DFT results

Formula & Symmetry & System & Functional & Formation energy [eV] \\
\hline
Mg3ICl5 & P31m & neutral Cl interstitial, 27-atom cell, from the pure elements & rev-vdW-DF2 & 1.5 \\